compound	space group	system	theory	remark	result
Hf4Ru3Ir intermetallic	I4/mmm	(100) surface plane, 6.8-Å-thick slab	DFT-PBEsol	-	surface energy σ 2.31 J/m^2
W3Sn	Pm-3n	-	rSCAN	-	theoretical band gap Eg 0.00 eV
Tl2CdGeSe4(001) surface	I-42m	13.4-Å-thick slab	DFT (r2SCAN)	-	ionization energy 5.45 eV
Cu2ZnI4	I-42m	neutral I-on-Cu antisite, 35-atom cell, from the pure elements	DFT-PBEsol	-	formation energy 1.06 eV
NaO (sodium oxide)	Cmce	neutral F_i defect, 32-atom supercell	DFT (r2SCAN)	-	largest displacement magnitude among host-lattice atoms 0.348 angstrom
NbV5W4	P4/mmm	(110) surface, 8.6 Å film	DFT-PBEsol	-	WF 4.81 eV
Zr8Sn intermetallic	I4/mmm	(110) surface plane, 13.6-Å-thick slab	DFT-PBEsol	-	WF 4.09 eV
Cd5HgS3Se3	Cm	neutral S_i defect, 36-atom supercell	CAM-B3LYP	-	theoretical largest energy gap near the Fermi level 4.175 eV; theoretical occupied-unoccupied gap 4.175 eV
Fe5Sn3 intermetallic	Cmmm	-	DFT-PBEsol	-	magnetic moment per atom 1.17 μB/atom
Ni6InGaN (nickel indium gallium nitride)	F-43m	-	DFT (r2SCAN)	-	E_f -0.17 eV per atom
monoclinic GaTe	C2/m	Hg_Ga defect (site 1 of 3), 5.56% Hg doping	r2SCAN+D3(BJ)	-	lattice constant a 17.49 angstrom; length of lattice vector b 4.112 angstrom; c-axis lattice parameter 10.62 angstrom; doped-site bond distance d_avg, averaged over the 4 nearest neighbours 2.788 angstrom; change in cell volume per atom 0.424 %
NbRh intermetallic	P4/mmm	Ti_Nb defect, 1 out of 16	DFT (r2SCAN)	-	density of states within about 0.4 eV of the Fermi energy 0.841 states/eV per atom
SrRh6GeAs3	P-6m2	neutral As vacancy, 33-atom cell, from the pure elements	DFT-PBEsol	-	formation energy 3.05 eV
InSbSnS	R3m	(11-20) surface, 7.1 Å film	HLE16	-	ionization energy 5.59 eV
TlHfS2F	P21/m	-	DFT (LDA)	doubtful: it includes the strain energy of another functional's geometry	E_f -1.94 eV per atom
VNiGe (vanadium nickel germanide)	P21/m	(100) surface plane, 10.9-Å-thick slab	DFT (LDA)	-	density of states within about 0.2 eV of the Fermi energy 0.787 states/eV per atom